Calculated properties

[r2SCAN] α-quartz silica (P3₂21, no. 154), (P_Si + N_O) complex, charge 0, C1 symmetry, local vibrational mode: the 2nd highest of 3, mostly of atoms other than the defect's N and P, in a phonon gap (remark: its lab check passed, but had no case like this): harmonic wavenumber = 1020 cm-1, harmonic wavenumber (¹⁸O in place of ¹⁶O at an O 1.58 Å from the defect's P) = 992 cm-1
[r2SCAN with HSE06 band edges] GeSi₃ (P-4m2, no. 115), Cu_Ge, chemically ordered alloy, elemental reservoirs (Δμi = 0 for all species) (remark: not checked against measurements): formation energy with Fermi level in mid gap = 2.29 eV, most stable charge with Fermi level in mid gap = 0.00 e
[transition-state theory on ωB97M-V//r2SCAN+rVV10] amorphous HfO₂ surface with an OH density of 6.7 nm⁻², (tert-butyl)phosphine adsorbed, in-plane cell area 1.19 nm², pressure of the gas 10 Pa (remark: not checked against measurements; one patch of a glass that a learned potential made): log10 of the equilibrium fractional coverage by the intact molecule, ignoring reactions (250 °C) = -3.4
[transition-state theory on optB88-vdW//r2SCAN+rVV10] bare Cu(111) surface, reaction HfCl4 → HfCl3* + Cl* at a full inhibitor layer of pyridine (bound by pyridine → C5H4N* + ½ H2; 4.7 per nm²), in-plane cell area 1.48 nm², pressure of the gas 10 Pa (remark: not checked against measurements; the inhibitors move aside, over an unknown barrier; with estimated vibrations): Arrhenius activation energy of the reaction from the adsorbed state (250 °C) = 1.15 eV, log10 of the rate constant of the reaction from the adsorbed state in s⁻¹ (250 °C) = 1.7, log10 of the reverse rate constant in s⁻¹ (250 °C) = 11.0, log10 of the forward rate per site in s⁻¹, ignoring the reverse reaction (250 °C) = -7.0
[rev-vdW-DF2] the reaction HCOOH* → HCOO* + H* on Ru(0001) (remark: this method missed its lab check): activation barrier from the adsorbed reactant = 0.31 eV, energy of the transition state relative to the gas-phase reactant = -0.53 eV
[r2SCAN] wurtzite GaN with Mg on 4.17% of the cation sites and Ti on 4.17% of the cation sites, stress-free, one quasi-random Ga44Mg2Ti2N48 cell (remark: not checked against measurements): lattice constant a = 3.196 Å, lattice constant c = 5.187 Å
[B3LYP-D4/C-PCM] transition state in the aqueous cleavage of the P-O bond of [PH(O)(OH)-OPH(O)2]⁻ by water, 3 further explicit waters, in pure water, direct path with no adduct; at this point: P-O forms, P-O breaks and H transfer: P-O distance (bond to the leaving group) = 2.162 Å, magnitude of the imaginary frequency = 214 cm-1, P-O distance (forming bond) = 1.935 Å, angle between the forming bond and the bond to the leaving group = 162 degrees
[harmonic transition-state theory on RPBE//rev-vdW-DF2] reaction cyclo[CH2CH2CH2CH2CH2]* → cyclo[CH2CH2CH2CH2CH]* + H* on N-terminated ε-TaN(10-11): log10 of the forward rate constant in s⁻¹ (200 °C) = 7.3, log10 of the forward rate constant in s⁻¹ (300 °C) = 8.2, log10 of the forward rate constant in s⁻¹ (400 °C) = 8.7, log10 of the backward rate constant in s⁻¹ (300 °C, per site at unit coverages) = 3.7, log10 of the reaction probability per collision from the gas (300 °C) = -9.1
[harmonic transition-state theory on optB88-vdW//rev-vdW-DF2] *Al(CH₃)₃ + *ScBr₃ → *Al(CH₃)₃Br + *ScBr₂ on the mixed Al/Sc-terminated Al₃Sc(111) surface (remark: the same calculation in rev-vdW-DF2 missed its lab check on barriers; the saddle is only one stage's, and another may be higher; DFT didn't follow the whole path): log10 of the forward rate constant in s⁻¹ (200 °C, per site at unit coverages) = 2.7, log10 of the forward rate constant in s⁻¹ (300 °C, per site at unit coverages) = 4.7, log10 of the forward rate constant in s⁻¹ (400 °C, per site at unit coverages) = 6.2
[ωB97M-V//r2SCAN+rVV10] Ti(OMe)4 adsorbed on bare Ge(100), with buckled dimers (p(2×2)), undissociated, 0.78 molecules/nm² (remark: the same calculation in r2SCAN+rVV10 missed its lab check; counts from the monomer, though the vapour can be largely dimers): adsorption energy (negative if bound) = -1.61 eV
[r2SCAN on r2SCAN+rVV10 geometries] Hf₂Si₂O₅N₂ glass, reaction Si-N + H2O → Si-OH + H-N of one molecule with one Si-N bond, mean of representative bonds, n = 3 (remark: barely checked against measurements; a learned potential made the glass; probably about 0.2 eV too low, to judge by coupled cluster on molecules; the search is unsure in glasses with a metal; many such bonds gave no path; at some sites the attacked bond doesn't fully break; includes the molecule's move from another atom, where it may react more easily; at some sites a higher saddle may lie on the way): activation barrier (from the molecule's lowest state beside the bond) = 2.71 eV
[binary-encounter-Bethe (BEB) theory on Hartree-Fock orbitals with an ωB97M-V threshold] gaseous SbHCl2, name: dichlorohydridoantimony (remark: not checked against measurements): electron-impact ionization rate coefficient (Maxwellian electrons, kT = 2 eV) = 2.5e-16 m³/s, electron-impact ionization rate coefficient (Maxwellian electrons, kT = 3 eV) = 2.2e-15 m³/s, electron-impact ionization rate coefficient (Maxwellian electrons, kT = 5 eV) = 1.5e-14 m³/s, electron-impact ionization rate coefficient (Maxwellian electrons, kT = 10 eV) = 8e-14 m³/s